Within PBE, InAlO₃ [#221] is found to have a density of states N(E) averaged over approximately E_F ± 0.2 eV of 0.261 states/eV per atom, a Voigt–Reuss–Hill shear modulus of 81.78 GPa, a VRH Young's modulus of 213.1 GPa, an elastic tensor component C11 of 266.7 GPa, an elastic tensor component C12 of 137.3 GPa and an elastic tensor component C44 of 95.65 GPa.

ScYTi₂O₆ [#155] (at 4.5 GPa) was studied in LDA, where its density of states N(E) averaged over approximately E_F ± 0.2 eV equals 0.573 states/eV per atom, its spin polarisation near the Fermi level equals 32.21 % and its maximum spin magnetic moment on a single atom equals 0.461 μB.

Within PBE, PdAuIn₈ [#21] (remark: doubtful) is found to have a density of states N(E) averaged over approximately E_F ± 0.2 eV of 0.458 states/eV per atom.

PtNi3Ge2Si2 [P4mm] (-3% biaxial strain in the (001) plane) was studied in PBE, where its density of states N(E) averaged over approximately E_F ± 0.2 eV equals 0.320 states/eV per atom, its elastic strain energy equals 19.35 meV per atom and its mean biaxial stress (tension positive) equals -7.989 GPa.

Within PBE, MnCoNi₆ [#123] (+3% uniaxial strain along [001], other dimensions held) is found to have a density of states N(E) averaged over approximately E_F ± 0.2 eV of 1.163 states/eV per atom, a spin polarisation near the Fermi level of -66.95 %, a maximum spin magnetic moment on a single atom of 3.440 μB, an elastic strain energy of 7.795 meV per atom and an applied uniaxial stress (σ > 0 for tension) of 7.151 GPa.

La₂YTiO₆ [#156] was studied in PBEsol, where its density of states N(E) averaged over approximately E_F ± 0.2 eV equals 0.240 states/eV per atom and its spin polarisation near the Fermi level equals 98.64 %.

Within PBE, RhCu [#221] is found to have a density of states N(E) averaged over approximately E_F ± 0.2 eV of 1.272 states/eV per atom, an average Fermi velocity of 3.297 10⁵ m/s, a spin polarisation near the Fermi level of -23.22 % and a maximum spin magnetic moment on a single atom of 0.695 μB.

rhombohedral Bi [R-3m] (-1.5% biaxial strain in the (0001) plane, other dimensions held) was studied in PBEsol, where its density of states N(E) averaged over approximately E_F ± 0.2 eV equals 0.102 states/eV per atom, its elastic strain energy equals 5.413 meV per atom and its mean biaxial stress (tension positive) equals -1.724 GPa.

Within PBEsol, LiCo₃C [#221] (no spin) is found to have a density of states N(E) averaged over approximately E_F ± 0.2 eV of 1.443 states/eV per atom and an energy relative to the ferromagnetically initialized state of 32.17 meV per Co atom.

Within PBE, IrNiSi₂ [#25] is found to have a density of states N(E) averaged over approximately E_F ± 0.2 eV of 0.296 states/eV per atom and an average Fermi velocity of 5.311 10⁵ m/s.

Within PW91, Cs2BaZrS4 [P-3m1] (at 2 GPa) is found to have a density of states N(E) averaged over approximately E_F ± 0.2 eV of 0.912 states/eV per atom.

GeSi4C [Imm2] (+2% uniaxial strain along [001]) was studied in r2SCAN, where its density of states N(E) averaged over approximately E_F ± 0.2 eV equals 0.031 states/eV per atom.

LiMgH₂ [#123] (at 10 GPa) was studied in r²SCAN+D3(BJ), where its density of states N(E) averaged over approximately E_F ± 0.2 eV equals 0.183 states/eV per atom, its average Fermi velocity equals 6.918 10⁵ m/s, its Voigt–Reuss–Hill shear modulus equals 27.82 GPa, its VRH Young's modulus equals 73.54 GPa, its elastic tensor component C11 equals 154.1 GPa and its elastic tensor component C12 equals 46.14 GPa.

Within r²SCAN+D3(BJ)+SOC, OsPBi [Pmn21] (remark: doubtful) is found to have a density of states N(E) averaged over approximately E_F ± 0.2 eV of 0.096 states/eV per atom.

Within PBEsol, Ge₂Si [#139] is found to have a density of states N(E) averaged over approximately E_F ± 0.2 eV of 0.428 states/eV per atom, an average Fermi velocity of 12.04 10⁵ m/s and a relative energy vs. the P3m1 polymorph of 316.8 meV per atom.

CaCu5-type YCo₅ (-1% biaxial strain in the (0001) plane) was studied in PBEsol, where its density of states N(E) averaged over approximately E_F ± 0.2 eV equals 1.555 states/eV per atom, its spin polarisation near the Fermi level equals -75.13 %, its maximum spin magnetic moment on a single atom equals 1.444 μB, its elastic strain energy equals 2.121 meV per atom and its mean biaxial stress (tension positive) equals -2.794 GPa. As measured, unstrained YCo5 (CaCu5 type, P6/mmm) has an ordered moment of 1.74 μB (for Co, neutron diffraction).

Ag₃Hg₃Sn₂ [#25] was studied in PBE, where its density of states N(E) averaged over approximately E_F ± 0.2 eV equals 0.330 states/eV per atom.

L12 TaRh₃ was studied in PBE (remark: doubtful), where its density of states N(E) averaged over approximately E_F ± 0.2 eV equals 0.559 states/eV per atom.

beta-zirconium [#229] was studied in SCAN, where its density of states N(E) averaged over approximately E_F ± 0.2 eV equals 1.676 states/eV per atom and its average Fermi velocity equals 4.058 10⁵ m/s.

In₂AlP₂Sb [#156] was studied in revPBE+D3(BJ) (remark: doubtful), where its density of states N(E) averaged over approximately E_F ± 0.2 eV equals 0.052 states/eV per atom.

Within MS2, PtNi₃Ga₄ [#146] is found to have a density of states N(E) averaged over approximately E_F ± 0.2 eV of 0.313 states/eV per atom.

molybdenum mononitride [#194] was studied in r2SCAN, where its density of states N(E) averaged over approximately E_F ± 0.2 eV equals 0.365 states/eV per atom.

Within r²SCAN+rVV10, Cr₂FeRuN [#123] (+2% biaxial strain in the (110) plane) is found to have a density of states N(E) averaged over approximately E_F ± 0.2 eV of 1.169 states/eV per atom.

Within PBE, Sr₂NdIn [#225] is found to have a density of states N(E) averaged over approximately E_F ± 0.2 eV of 2.348 states/eV per atom, an average Fermi velocity of 1.061 10⁵ m/s, a spin polarisation near the Fermi level of 71.11 % and a maximum spin magnetic moment on a single atom of 3.458 μB.